BaSr2Zn4 (Immm) by PBEsol => bulk modulus 29 GPa
cubic Be$_3$Mn$_4$Si$_3$O$_{12}$Se (P$\bar{4}$3n) by PBEsol (remark: not the ground state) => bulk modulus 122 GPa
FeCoNi3 (Cm) by MACE-MPA-0 (machine-learned potential) => bulk modulus 197 GPa
IrBi2O6 (Pc) by SevenNet-l3i5 (machine-learned potential) => bulk modulus 68 GPa